Simulation summary

polar orthorhombic (Pca21) Hf0.5Zr0.5O2 with Al on 6.25% of the cation sites and compensating vacancies on 1.56% of the O sites, (001) film at +2% biaxial strain, one quasi-random Hf15Zr15Al2O63 cell, uniform polarization reversal with oxygen crossing the cation planes, through Pbcm / HSE06 on r2SCAN+rVV10 geometries / calculated bandgap (at the transition state) 4.76 eV
B-substituted wurtzite GaN (4.17% cation-site substitution), stress-free, one quasi-random Ga46B2N48 cell, uniform polarization reversal through the layered hexagonal structure / HSE06 on r2SCAN+rVV10 geometries / calculated bandgap (at the transition state) 2.95 eV